Task: estimate the PBE0 result for AgI₂O₈V [Pccn].
Answer: E_f -0.80 eV per atom